When NiCuGa₃ in P3m1, #156 is calculated with r²SCAN, the bulk modulus B is 125 GPa.

When Ca2NiAu in P-1 is calculated with r²SCAN, the bulk modulus B is 49 GPa.

When K5As4 in P21/c is calculated with r2SCAN+rVV10, the bulk modulus B is 15 GPa.

When Sr₅Nb₂O₁₀ in C2, #5 is calculated with r²SCAN, the bulk modulus B is 97 GPa.

We ran r2SCAN+rVV10 on Rb₉Ca₅GaBr₁₀F₁₀ in I4, #79 and found that its bulk modulus B is 29 GPa.

We ran r2SCAN+rVV10 on ZnBeGe₂N₄ in I-4, #82 and found that its bulk modulus B is 200 GPa.

When Cu₄Si₅O₁₂ in I-4, #82 is calculated with r²SCAN, the bulk modulus B is 24 GPa.

We ran r²SCAN on BaNd2Ir2H12Te in P21/m and found that its bulk modulus B is 55 GPa.

We ran r²SCAN on Cs₃ErAs₂ in Ibam, #72 and found that its bulk modulus B is 15 GPa.

When Rb₂SrSb₄O₁₂ in R-3, #148 is calculated with r2SCAN+rVV10, the bulk modulus B is 88 GPa.

When CsLi₁₇Nb₁₈O₃₆ in P-3, #147 is calculated with GGA-PBEsol, the bulk modulus B is 129 GPa.

When TiTaTe₄ in P2/m, #10 is calculated with r2SCAN+D4, the bulk modulus B is 29 GPa.

We ran r²SCAN on ScCu₃As₂ in P-3m1, #164 and found that its bulk modulus B is 112 GPa.

We ran r²SCAN on LaPd₂ in I4/mmm, #139 and found that its bulk modulus B is 88 GPa.

We ran r2SCAN+rVV10 on NbMoTe₃I in Pmmn, #59 and found that its bulk modulus B is 38 GPa.

We ran r²SCAN on Ta₃Ru in Pm-3n, #223 and found that its bulk modulus B is 244 GPa.

We ran GGA-PBEsol on Nb31C32 in Pm-3m and found that its bulk modulus B is 312 GPa.

When LiCuGa₂O₄ in P-3m1, #164 is calculated with r²SCAN, the bulk modulus B is 151 GPa.

We ran r²SCAN on Hf₅Ge₃ in P6₃/mcm, #193 and found that its bulk modulus B is 141 GPa.

When MgZn₃AlAsS₄ in P1, #1 is calculated with r²SCAN, the bulk modulus B is 71 GPa.

We ran r2SCAN+rVV10 on Sr2Ta2O7 in Fd-3m and found that its bulk modulus B is 171 GPa.

When GaGe₁₁F₂₄ in P1, #1 is calculated with r2SCAN+D4, the bulk modulus B is 15 GPa.

When FeB₂ in R-3m, #166 is calculated with r²SCAN, the bulk modulus B is 226 GPa.

When Rb₆Sn₂O₃Br₄ in P-3m1, #164 is calculated with r2SCAN+rVV10, the bulk modulus B is 24 GPa.

When Hf₁₀CoSb₅ in I422, #97 is calculated with r²SCAN, the bulk modulus B is 130 GPa.

When BaSrZrTiN₄ in P4mm, #99 is calculated with r²SCAN, the bulk modulus B is 118 GPa.

We ran r²SCAN on LiYCo₁₂Ni₈AlB₆ in F-43m, #216 and found that its bulk modulus B is 207 GPa.

When Sc₂B₂I in P6₃/mmc, #194 is calculated with r²SCAN, the bulk modulus B is 103 GPa.

We ran r2SCAN+rVV10 on Ge₁₇Te₂ in R-3m, #166 and found that its bulk modulus B is 68 GPa.

We ran r2SCAN+rVV10 on Y₂Sc₂O in P4/mmm, #123 and found that its bulk modulus B is 71 GPa.

When TaRu3C in Pm-3m is calculated with r²SCAN, the bulk modulus B is 313 GPa.

When Y₅NiBi₂ in Pnma, #62 is calculated with GGA-PBEsol, the bulk modulus B is 62 GPa.